Compound	System	Functional	Remark	Result
amorphous In-Ga-Zn oxide (In:Ga:Zn = 4:1:1)	O atom (neighbours Ga at 1.86 Å (which has 4 O), Zn at 2.03 Å (4 O), Zn at 2.07 Å (4 O), In at 2.30 Å (4 O); 2.62 Å from the defect) at an O vacancy (charge 0; the missing O was bonded to 1 In, 1 Ga and 2 Zn; nearest metals Ga at 1.6 Å, In at 1.7 Å, Zn at 2.4 Å, Zn at 2.5 Å and Zn at 3.5 Å)	DFT-r2SCAN	not checked against measurements; a learned potential made the glass; with the core hole its sign may differ	O 1s binding energy shift in the initial-state approximation, relative to the O mean in the pristine film 0.43 eV; initial-state ΔBE(O 1s) vs. the same atom without the defect 0.70 eV
gaseous In(OAc)2	name: bis(acetato)indium	ωB97M-V without VV10//ωB97X-D3(BJ)	not checked against measurements	rotationally averaged electronic polarisability in the static limit 14.7 Å^3
Ru(0001), with a full layer of H in fcc hollows	N atom (bonded to 2 C and Hf; N-C 1.45 Å, N-Hf 2.14 Å) of intact adsorbed Hf(NMe2)4, coverage 0.99 per nm²	RPBE ΔSCF on r2SCAN+rVV10 geometries	its lab check passed, but had no case like this; partly dissociated, with a bond stretched by over 18%; a bond of the surface opens	Fermi-referenced N 1s XPS binding energy calibrated to a single measured peak 397.26 eV
bare Cu(111)	reacted HI (split into I (on Cu) and H (on Cu)), coverage 1.14 per nm²	r2SCAN on r2SCAN+rVV10 geometries	other products may be lower	adsorbate-modified work function 4.75 eV
CHCO adsorbed on Ir(111)	-	r2SCAN+rVV10//rev-vdW-DF2	the same calculation in rev-vdW-DF2 missed its lab check	formation energy relative to CH$_{4}$(g), H$_{2}$O(g) and H$_{2}$(g) 2.55 eV
Al/Sc-terminated Al$_{3}$Sc(111) with one Sc atom 2.6 Å below the surface replaced by In	structural relaxation displaces indium from the site	BEEF-vdW on rescaled rev-vdW-DF2 geometries	the same calculation in rev-vdW-DF2 missed its lab check on pure metals	substitutional impurity formation energy (μ_In set by gaseous InH$_{3}$ minus 3/2 H$_{2}$, μ_Sc by bulk solid Sc) 0.78 eV; energy of the impurity at this site relative to the same kind of site 4.9 Å deep (negative means more stable here) -0.74 eV
the gas-phase reaction Ru(thd)3 → Ru(thd)2 + thd	thd: 2,2,6,6-tetramethyl-3,5-heptanedionato	PBE0-D3(BJ)	-	d$_{min}$(Ru-O) to the leaving ligand in the reactant 1.986 angstrom; longest ruthenium-oxygen distance to the departing ligand in the reactant 2.009 angstrom; total WMBO to the leaving ligand 0.90; Bader fragment charge of the leaving ligand before dissociation -0.57 e; electronic bond dissociation energy without fragment relaxation 506 kJ/mol
the gas-phase silylation SiCl(CH3)3 + SiH4 → CH3Si(CH3)2SiH3 + HCl	-	transition-state theory with Eckart tunneling on ωB97M-V//ωB97X-D3(BJ)	not checked against measurements	log10 of the bimolecular rate constant in cm³/(molecule·s) at 100 °C (high-pressure limit) -47.5; log10 of the bimolecular rate constant in cm³/(molecule·s) at 200 °C (high-pressure limit) -40.1; log10 of the bimolecular rate constant in cm³/(molecule·s) at 300 °C (high-pressure limit) -35.2; log10 of the bimolecular rate constant in cm³/(molecule·s) at 400 °C (high-pressure limit) -31.7
ruthenium interstitial in amorphous GeSe$_{2}$	in charge state -1, E$_{F}$ = (E$_{VBM}$ + E$_{CBM}$)/2, averaged over the most favourable site per cell	PBEsol on r2SCAN geometries	not checked against measurements; a learned potential made the glass; the guest binds to a flaw of the glass in some cells; an electronic state is unsure; this method may prefer other sites	solution energy with respect to elemental bulk Ru 0.16 eV; incorporation energy relative to an isolated Ru atom -7.60 eV
methylated a-SiO$_{2}$ representing SiOCH, with surface densities of 2.8 nm⁻² for Si-CH$_{3}$ and 1.4 nm⁻² for OH	reaction O-H* + SiMe3(NHSiMe3) → O-SiMe3* + SiMe3(NH2) (SiMe3(NHSiMe3) = hexamethyldisilazane), 1.45 nm² slab cell, gas phase at 10 Pa	transition-state theory on rev-vdW-DF2//r2SCAN+rVV10	this method missed its lab check on sticking probabilities; one patch of a glass that a learned potential made; the slab may have a lower form	E$_{a}$(from adsorbed state, 250 °C) in the Arrhenius rate law 0.79 eV; log10 of the surface reaction rate constant relative to the adsorbed state, k in s⁻¹, T = 250 °C 4.0; log10 of the reverse rate constant in s⁻¹ at 250 °C 1.1; log10 of the fraction of impinging molecules that react at 250 °C -6.6
otherwise H-covered Ge(001)-2×1	reaction C2H4(g) → C2H4* (addition to dangling bonds; one C atom bonds to each site) at the two atoms of one dimer (bare Ge and bare Ge), 2.56 nm² cell	rev-vdW-DF2//r2SCAN+rVV10	not checked against measurements	reactant adsorption energy (negative if bound) -0.57 eV; energy change on going from the separated reactants to the product -1.15 eV
(001)-(2×1) surface of Si, clean away from the reaction site	reaction Al(CH3)2* → AlCH3* + CH3* (decomposition of an adsorbed fragment; the group's CH3 moves to a surface Si atom that is three or more bonds from its site, and its Al atom bonds to a surface Si atom that is two bonds from its site) at the two atoms of one dimer (Si-Al(CH3)2 and Si-CH3), 2.36 nm² simulation cell	RPBE//r2SCAN+rVV10	not checked against measurements; the surface rearranged as it relaxed	ΔE$_{rxn}$, product at the best site found -1.21 eV